compound & space group & functional & remark & energy relative to the composition-weighted average of Au2C3S3 and Au2C3Se3 in their P-1 forms [meV per atom] \\
\hline
Au4C6Se3S3 & P1 & PBEsol+D3(BJ) & doubtful: it includes the strain energy of another functional's geometry & 4.354 \\